When Y,Mo-codoped polar orthorhombic ZrO2 (Pca2₁) with 6.25% Y and 3.12% Mo on the cation sites (no applied stress, one SQS realization with cell contents Zr29Y2MoO64) is calculated with r²SCAN+rVV10, the average Z*_Born(Y) is 4.06 e, the average Z*_Born(Zr) is 5.39 e, the average Z*_Born(Mo) is 6.41 e and the average Z*_Born(O) is -2.67 e.